The reaction O-H* + SiH3Cl → O-SiH3* + HCl on a-SiO2 slab with 4.1 surface OH per nm² (1.45 nm² cell) was studied in r2SCAN+rVV10 (remark: this method missed its lab check on barriers; one patch of a glass that a learned potential made; the adsorbed and transition states count from slightly different forms of the surface; the reference surface relaxed to a lower form; the slab has a lower form), where its activation energy from the adsorbed state equals 0.95 eV.
Within HSE06-D3(BJ)//r2SCAN+rVV10, the reaction NH3(g) → NH2* + H* (dissociative adsorption) at two bonded surface atoms (bare Si and bare Si) on H-terminated Si(110) except at the reaction site (1.25 nm² cell) (remark: r2SCAN+rVV10 missed its lab check on barriers) is found to have an activation barrier relative to the adsorbed state of 1.16 eV, an apparent barrier referenced to separated reactants of -0.43 eV and a reverse barrier of 1.98 eV.
The reaction C5H7O2* + H* → Hacac at a full inhibitor layer of acetylacetone (enol) (bound by Hacac + NH2* → C5H7O2* + NH3; 3.4 per nm²) on amorphous Si3N4 with 4.3×10¹⁴ cm⁻² NH2 and 4.3×10¹⁴ cm⁻² NH (1.16 nm² cell) was studied in r2SCAN+rVV10 (remark: this method missed its lab check on layers' densities and losses; a higher saddle may lie on the way; from a constrained structure, not a true saddle; its edge-sharing tetrahedra may be unusually reactive; one patch of a glass that a learned potential made; the slab has a lower form), where its activation energy barrier equals 4.23 eV.
Within r2SCAN+rVV10, the etch step (*Si)2GeCl2 + HCl(g) → (*Si)GeCl3 + *SiH (HCl breaking the Ge-Si back bond; once the site has reacted with 1 Cl2) on Si0.5Ge0.5(100)-2×1 capped with one Cl per dimer atom (at a site where one Ge atom starts bonded to Cl at 2.14, Cl at 2.24, Si at 2.37, Si at 2.46 Å, 1.22 nm² cell) (remark: this method missed its lab check on barriers; includes the strain of a crowded layer; one random arrangement of the alloy) is found to have an activation barrier relative to the adsorbed state of 1.46 eV, an energy of the TS referenced to the separated reactants of 1.27 eV, a reverse barrier of 2.12 eV and an overall barrier height, max(E_j − E_i) for state j after state i of 1.46 eV.
The reaction HfCl3* → HfCl2* + Cl* (further dissociation; following HfCl4 → HfCl3* + Cl*; the grafted Hf is bonded to three O of the surface) on clean (0001) facet of α-phase Al2O3 (1.37 nm² cell) was studied in rev-vdW-DF2//r2SCAN+rVV10 (remark: not checked against measurements; a lower path may exist), where its E_act, measured from the start of the reaction coordinate equals 2.22 eV and its reverse barrier equals 0.85 eV.
The reaction Si-H* + MoO2Cl2 → Si-(MoO2Cl2·H)* on 4H-SiC(0001), with one H on each top Si atom (0.98 nm² cell) was studied in r2SCAN+rVV10 (remark: this method missed its lab check on barriers; on the hexagonally stacked one of this polytype's two terraces), where its activation energy from the adsorbed state equals 1.11 eV and its transition-state energy referenced to the reactants at infinite separation equals 0.81 eV.